r2SCAN meta-GGA run on heavily doped InAs (F-43m) with 1.56% substitution of As by Sb ([Sb] = 2.8×10²⁰ cm⁻³), periodic array of neutral dopants, at the undoped r2SCAN+rVV10 lattice, no spin-orbit coupling (remark: the same calculation in HSE06 missed its lab check) finished: theoretical doped-minus-undoped band gap difference using the host-like band edges = 0.004 eV
HSE06 on r²SCAN geometries run on Zn2SnO4 (P4122) with 6.25% of the Zn sites occupied by Zr (1.5×10²¹ cm⁻³), periodic array of neutral dopants, site beside 6 O, at the undoped r2SCAN lattice, site symmetry 2, no spin-orbit coupling (remark: this method missed its lab check; another form is close in energy, and other methods may prefer it) finished: theoretical doped-minus-undoped band gap difference using the host-like band edges = -0.207 eV
TASK on r²SCAN geometries run on GaN (P63mc) at a doping level of 1.2×10²¹ cm⁻³ (2.78% substitution of Ga by Sc), periodic array of neutral dopants, at the undoped r2SCAN lattice, no spin-orbit coupling (remark: the same calculation in HSE06 missed its lab check) finished: theoretical doped-minus-undoped band gap difference using the host-like band edges = 0.115 eV
TASK on r²SCAN geometries run on cubic BN (F-43m) with C at 1.56% of the N positions and a dopant density of 1.3 × 10²¹ /cm³, periodic array of neutral dopants, at the undoped r2SCAN lattice, site symmetry 3m, no spin-orbit coupling (remark: not checked against measurements; another form is close in energy, and other methods may prefer it; other states lie between the host-like edges) finished: theoretical doped-minus-undoped band gap difference using the host-like band edges = -0.070 eV
TASK on r²SCAN+rVV10 geometries run on Fe-substituted 2H-MoS2 (P63/mmc, 4.17% of Mo replaced, N_Fe = 7.7×10²⁰ cm⁻³), bulk layered crystal, periodic array of neutral dopants, at the undoped r2SCAN+rVV10 lattice, site symmetry mm2, no spin-orbit coupling (remark: not checked against measurements; another form is close in energy, and other methods may prefer it; other states lie between the host-like edges; the band edge that is followed isn't the host's outermost in this method) finished: theoretical doped-minus-undoped band gap difference using the host-like band edges = -0.012 eV
TASK on r²SCAN geometries run on BAs (F-43m) at 3.12% Se occupancy of the As site (1.1×10²¹ Se atoms per cm³), periodic array of neutral dopants, at the undoped r2SCAN lattice, no spin-orbit coupling (remark: the same calculation in HSE06 missed its lab check) finished: theoretical doped-minus-undoped band gap difference using the host-like band edges = -0.026 eV
r²SCAN on r²SCAN+rVV10 geometries run on 2H-WS2 (P63/mmc) with Sb on 6.25% of the S sites (2.3×10²¹ cm⁻³), bulk layered crystal, periodic array of neutral dopants, at the undoped r2SCAN+rVV10 lattice, no spin-orbit coupling (remark: not checked against measurements; its carriers are neither clearly free nor bound) finished: theoretical doped-minus-undoped band gap difference using the host-like band edges = -0.160 eV
TASK on r²SCAN geometries run on ZnO (P63mc) at a doping level of 2.6×10²¹ cm⁻³ (6.25% substitution of Zn by As), periodic array of neutral dopants, at the undoped r2SCAN lattice, site symmetry m, no spin-orbit coupling (remark: the same calculation in HSE06 missed its lab check) finished: theoretical doped-minus-undoped band gap difference using the host-like band edges = 0.361 eV